DFT results

CoSi2 (Fm-3m), free-standing 0.75 nm thick (110) film, 4 atomic layers, with 5 F atoms/nm² adsorbed in an ordered layer on the top face / r2SCAN meta-GGA (remark: not checked against measurements) / adsorption energy per F atom (against ½ F2, negative if bound, without zero-point energy): -3.89 eV